compound  space group  case  method  remark  result
amorphous Ga-Zn mixed oxide with a molar Ga-to-Zn ratio of 1:2  -  O atom (neighbours Zn at 1.95 Å (which has 4 O), Zn at 1.95 Å (4 O), Zn at 1.99 Å (3 O), Zn at 2.06 Å (4 O); 2.98 Å from the defect) at an O vacancy (charge 0; the missing O was bonded to 1 Ga and 2 Zn; nearest metals Zn at 1.3 Å, Ga at 1.6 Å, Zn at 1.7 Å, Zn at 3.4 Å and Ga at 3.5 Å)  HSE06 on r2SCAN geometries  such values missed their lab check; a learned potential made the glass  nuclear quadrupole coupling constant C_Q of ¹⁷O 3.70 MHz; electric-field-gradient (EFG) asymmetry η 0.66
β-Si₃N₄(0001) with surface Si-H and NH densities of 6.0 and 6.0 nm⁻²  -  etch step (*N)2(*NH)SiH + H2O(g) → (*N)(*NH)SiH(OH) + *NH (H2O breaking the Si-N back bond (to *N)), 1.50 nm² surface cell  RPBE//r2SCAN+rVV10  r2SCAN+rVV10 missed its lab check on barriers  activation barrier relative to the adsorbed reactants 1.39 eV; barrier height relative to the separated reactants 1.43 eV; energy barrier for the reverse reaction 0.16 eV; overall energy barrier (largest rise from any state to a later one) 1.43 eV
Na/B co-substituted ZnO in the layered hexagonal phase, kept flat, with cation-site fractions of 4.17% and 4.17%, respectively  -  σ = 0, single SQS configuration, Zn₄₄Na₂B₂O₄₈  r2SCAN+rVV10  not checked against measurements  energy relative to the wurtzite-type (B4) structure 123.8 meV per formula unit
conversion of adsorbed Ir(acac)(CO)₂ into Ir(CH₃C(O)CC(CH₃)O)(CO)₂* and H* on Ir(211) pre-covered with 7.7 O atoms nm⁻²  -  1.82 nm² cell, acac: acetylacetonate  harmonic transition-state theory on optB88-vdW//rev-vdW-DF2  the same calculation in rev-vdW-DF2 missed its lab check on clean surfaces' barriers; may be too fast, as any rise to the separated fragments isn't counted  log10 of the unblocked reaction probability per gas-surface encounter at 300 °C (no blocking by the layer) -4.5
amorphous In-Ga-Zn-O (In:Ga:Zn = 1:4:1)  -  mean spectrum of 64 random O atoms, defect-free model, absolute energies fixed by the experimental peak of ZnO, 1 eV broadening applied  r2SCAN with half a core hole  not checked against measurements; a learned potential made the glass  O K-edge σ_abs at peak 1 of 2 1.02 Mb; O K-edge XANES peak height (absolute cross section, 2nd of 2 peaks) 0.96 Mb
H2 adsorbed on Si(111), with one CH3 on each top Si atom  -  coverage 0.87 per nm², intact  r2SCAN+rVV10  -  Bader net charge on the adsorbed molecule or its fragments 0.00 e; vacuum energy level shift on adsorption 0.00 eV
aluminum (Al)  Fm-3m, #225  kink in the [011]-directed step bounding the (100) terrace, calculated on vicinal (11 -2 1) with 10.4 Å wide terraces and a kink–kink distance of 8.5 Å, no reconstruction  DFT-PBEsol  -  relaxation-induced lowering of the kink energy εk 25 meV; total coordination deficit per kink relative to the straight step (r_cut = 3.41 Å) 1
monoclinic zirconia  -  lanthanum–niobium defect pair (La_Zr–Nb_Zr), charge +1, spin 1/2, about C1 symmetry, nucleus: Zr with 7 O at 2.03 to 2.51 Å, 2.51 Å from the atom with the most spin  r2SCAN on HSE06 geometries  a lower, rearranged state exists; the isotropic part is numerically unsure by about 3 MHz; the isotropic part lacks core polarization; in a test radical the isotropic part was over 25% off the all-electron value  isotropic component of the ⁹¹Zr hyperfine tensor 11.1 MHz
diamond(111), with one H on each top C atom, after replacing 13.7 H per nm² by Cl  -  reaction H(surface) + 1/2 Cl2(g) → Cl(surface) + 1/2 H2(g), 0.88 nm² surface cell  r2SCAN+rVV10  this method missed its lab check on metals; this coverage is unstable against its neighbours, or a lower structure was missed  mean ΔE_rxn from zero up to this coverage 1.15 eV
bixbyite In₂O₃(111) with a bridging hydroxyl coverage of 3.4 OH/nm²  -  reaction O-In(acac)2* + H2O → O-In(OH)(acac)* + Hacac (co-reactant's ligand exchange; following O-H* + In(acac)3 → O-In(acac)2* + Hacac; the grafted In is bonded to one O and one OH of the surface), 1.78 nm² surface cell  rev-vdW-DF2//r2SCAN+rVV10  not checked against measurements  adsorption energy before reaction (negative if bound) -1.11 eV; reaction energy from separated reactants to separated products 1.02 eV; overall reaction energy at the best site found, separated reactants to separated products 0.83 eV; E(adsorbed products) − E(separated reactants), before desorption -0.23 eV; ΔE_des of the gaseous product 1.25 eV
reaction Al(EtCp)(CH3)2* → Al(CH3)2* + (EtCp)* on Al-terminated RuAl(100)  -  -  RPBE//rev-vdW-DF2  an adsorbate's ring lies on the surface, and has nearly left its metal  activation energy from the adsorbed reactant 0.46 eV
3C-gallium phosphide  -  oxygen–vacancy defect pair (O_P–V_Ga), charge -1, spin 1/2, about C1 symmetry, nucleus: Ga with 4 P at 2.33 to 2.38 Å, 2.33 Å from the atom with the most spin  r2SCAN on HSE06 geometries  the isotropic part lacks core polarization; in a test radical the isotropic part was over 25% off the all-electron value  A_iso(⁶⁹Ga) -36.5 MHz; axial hyperfine coupling constant b of ⁶⁹Ga (with A∥ = a + 2b) 1.45 MHz
amorphous InGaZnO4 (cooled at 3 K/ps)  -  O atom (neighbours Ga at 2.00 Å (which has 5 O), Zn at 2.10 Å (4 O), In at 2.14 Å (5 O), In at 2.43 Å (6 O); 1.91 Å from the defect) at an O vacancy (charge +2; the missing O was bonded to 2 In and 2 Ga; nearest metals Ga at 2.0 Å, Ga at 2.3 Å, In at 2.5 Å, In at 2.5 Å and Ga at 3.0 Å)  LAK with a full core hole on r2SCAN geometries  such values missed their lab check; a learned potential made the glass  O K-edge XAS onset shift vs. the same atom in the defect-free structure 0.01 eV; O K-edge XANES centroid shift (same atom, with defect minus without) -0.05 eV
amorphous In-Ga-Zn-O (In:Ga:Zn = 5:1:3)  -  metal with a share of the trapped electrons at an O vacancy holding one H (charge -1; with two electrons trapped on metals)  HSE06 ΔSCF on r2SCAN geometries  not checked against measurements; a learned potential made the glass; without the cell's charged background, about 0.2 eV higher per unit of positive charge; most sites may ionize in a larger cell; most sites are probably less stable than at charge +1  In 3d BE shift vs. the defect-free film's In mean (average of the 20 sites with 4 O as bonded neighbors) -0.35 eV; In 3d BE shift vs. the defect-free film's In mean (average of the 6 sites with 5 O as bonded neighbors) -0.50 eV
saturated AlN(10-10) with one Al–OH bond per topmost Al and one N–H bond per topmost N  -  band of the O-H stretch of hydrogen-bonded OH bonded to Al (one mode per cell) at the reacting site after the step O-H* + SiMe3(NMe2) → O-SiMe3* + HNMe2, cell area 0.9 nm²  r2SCAN+rVV10  not checked against measurements; the product may have lower forms  per-cell infrared absorption intensity for light polarized normal to the surface 4.8 km/mol
amorphous In-Ga mixed oxide with a molar In-to-Ga ratio of 1:5  -  In atom (bonded to 5 O and 1 H; to 6 O without the defect; 1.96 Å from the defect) at interstitial H (charge -1; as H on metal; nearest metals In at 1.8 Å, In at 2.0 Å, Ga at 2.8 Å, Ga at 2.8 Å and In at 3.2 Å)  HSE06 on r2SCAN geometries  such values missed their lab check, which had only other elements; a learned potential made the glass; usually not the lowest form at this charge; includes a lasting rearrangement of the glass  ¹¹⁵In NQCC (C_Q) 273 MHz
pristine Cu(100)  -  ordered monolayer of the carboxylic acid C13H10O2 (R-COOH → RCOO* + ½ H2, R = biphenyl-4-yl), 2-molecule cell, 4.51 molecules/nm²  r2SCAN+rVV10 on rev-vdW-DF2 geometries  not checked against measurements  energy of reaction per attached molecule starting from the unfunctionalised substrate and the gas (negative if downhill) -1.92 eV; work function Φ of the uncoated substrate 4.65 eV
rutile GeO2  P42/mnm  Os on Ge's site, charge 0, spin 1, about D2h symmetry, nucleus: Ge with 6 O at 1.86 to 1.91 Å, 3.46 Å from the atom with the most spin, mean of 4 alike  PBEsol on HSE06 geometries  the isotropic part lacks core polarization  isotropic hyperfine coupling A_iso of the ⁷³Ge nucleus -5.01 MHz; anisotropic ⁷³Ge hyperfine coupling constant b (A∥ = a + 2b) -0.21 MHz
SiClI3 adsorbed on Co/Si-terminated CoSi2(110)  -  -  detailed balance with unit sticking on r2SCAN+rVV10//rev-vdW-DF2  the same calculation in rev-vdW-DF2 missed its lab check on binding energies  log10 of the rate constant for desorption in s⁻¹ at 200 °C 4.7; log10 of the rate constant for desorption in s⁻¹ at 300 °C 6.8; log10 of the rate constant for desorption in s⁻¹ at 400 °C 8.2
adsorbed H₂O on Mo(110) with preadsorbed N(CH₃)₂ at 4.5 per nm²  -  surface cell area 1.12 nm²  rev-vdW-DF2  -  max. O-H bond length (adsorbate) 0.99 Å
Nb3Al  Pm-3n  -  RPBE on rescaled r2SCAN geometries  not checked against measurements  bulk Sharvin conductance per unit area in the [1-21] direction at 300 K 0.999 ×10¹⁵ S/m²
CH₃OH(ads) → CH₃(ads) + OH(ads) on Cp-precovered Rh(211) (1.7 (Cp) per nm²)  -  surface cell area 1.78 nm²  RPBE//rev-vdW-DF2  the layer rearranges into a higher form than its reference, and a lower one may exist; the search may have missed a lower arrangement of the layer  activation energy from the adsorbed reactant 1.98 eV; Ea,rev (from separately adsorbed products) 2.90 eV; ETS relative to the gas-phase reactant 2.03 eV
amorphous Ga-Zn oxide (Ga:Zn = 5:1)  -  Ga atom (with a share of the trapped electrons; neighbours O at 1.85, 1.90 and 1.94 Å; nearest metal Ga at 2.41 Å; 1.57 Å from the defect) at an O vacancy (charge 0; the missing O was bonded to 2 Ga and 1 Zn; nearest metals Ga at 1.4 Å, Ga at 1.6 Å, Zn at 2.3 Å, Ga at 2.8 Å and Ga at 3.2 Å)  DFT (r2SCAN)  not checked against measurements; a learned potential made the glass; with the core hole its sign may differ  initial-state Ga 1s core-level binding energy shift relative to the Ga average in the defect-free film -0.04 eV; initial-state contribution to the Ga 1s binding energy shift, referenced to the same atom with no defect present 0.09 eV
pristine Ru(0001)  -  C atom (bonded to H and 2 C, and to 3 Ru of the surface) of intact adsorbed HfCp2Me2, adsorbate coverage of 0.99 per nm²  r2SCAN ΔSCF on r2SCAN+rVV10 geometries  its lab check passed, but had no case like this; partly dissociated, with a bond stretched by over 18%  binding energy of the C 1s photoemission line (zero at the Fermi level, calibrated using one measured line) 284.88 eV